| crystal | system | theory | remark | gain ΔN_s in sphere-integrated s-state occupation, referenced to the same atom in the defect-free system |
|---|---|---|---|---|
| a-In-Zn-O (cation ratio In:Zn = 2:1) | In atom (with a share of the trapped electrons; neighbours O at 2.13, 2.18 and 2.23 Å; H at 2.41 Å; nearest metal Zn at 2.83 Å; 1.41 Å from the defect) at an O vacancy with one H 2.8 Å away (charge -1; as H on metal; the missing O was bonded to 3 In; the metals nearest to the vacant site are In at 1.4 Å, Zn at 2.0 Å, Zn at 2.4 Å, In at 2.5 Å and Zn at 3.2 Å) | DFT (r2SCAN) | a learned potential made the glass; the structure isn't a minimum in HSE06; it may ionize in a larger cell; metals trap two of the electrons, and in HSE06 such forms are almost never as stable as charge +1 | 0.20 |